Q: What does HSE12s give for Au6Cu2Zn (space group Fmmm, #69) (remark: doubtful: it relaxed to a cell whose proportions differ from the given one's by over 8%)?
A: The mean atomic volume is 16.1 Å^3/atom.

Q: What does DFT (PBEsol) give for CsKGe2P2 (space group P3m1, #156)?
A: The mean atomic volume is 26.4 Å^3/atom.

Q: What does DFT (PBEsol) give for La4PTe2S (space group P2/m, #10)?
A: The mean atomic volume is 28.9 Å^3/atom.

Q: What does HSE06 hybrid DFT give for NaLiTlPO4 (space group I-4)?
A: The mean atomic volume is 13.4 Å^3/atom.

Task: estimate the TM result for MgBi2O6 (space group P4_2/mnm, #136) (uniaxially strained by +1.5% along [110]).
Answer: mean atomic volume 13.0 Å^3/atom

Q: What does rev-vdW-DF2 give for W2CrSe4Te2 (space group P3m1, #156) (under biaxial strain of -0.75% in the (0001) plane)?
A: The mean atomic volume is 22.0 Å^3/atom.

Task: estimate the DFT (PBEsol) result for MgZn4SSe4 (space group R3m, #160) (under biaxial strain of -0.75% in the (10-10) plane).
Answer: mean atomic volume 22.2 Å^3/atom

Task: estimate the DFT (PBEsol) result for TaTiMn (space group Imma, #74).
Answer: mean atomic volume 14.5 Å^3/atom

Q: What does r2SCAN meta-GGA give for ZrCu3S4 (space group P-43m, #215) (under biaxial strain of -0.5% in the (001) plane)?
A: The mean atomic volume is 21.1 Å^3/atom.

Task: estimate the r2SCAN meta-GGA result for Ti3CoS6 (space group R3, #146) (R3 ordering, 45% unlike pairs).
Answer: mean atomic volume 17.4 Å^3/atom

Q: What does MACE-MPA-0 (machine-learned potential) give for Ag3Cd2AsO6 (space group C2/m, #12)?
A: The mean atomic volume is 14.9 Å^3/atom.

Task: estimate the EAM (force field) result for TaMoNiAl (space group F-43m, #216).
Answer: mean atomic volume 15.7 Å^3/atom